{"compound": "Ti24W36N40 with an amorphous structure", "system": "melt-quenched", "method": "DFT (PBEsol)", "remark": "its elements have begun to separate, so it may depend on the cell's size; a learned potential made the glass", "representative Ti-to-nearest-Ti distance [Å]": 2.84, "representative nearest-W distance for Ti atoms [Å]": 2.79, "representative nearest-N distance for Ti atoms [Å]": 1.98, "representative W-to-nearest-W distance [Å]": 2.65, "representative nearest-N distance for W atoms [Å]": 2.05, "representative N-to-nearest-N distance [Å]": 2.69}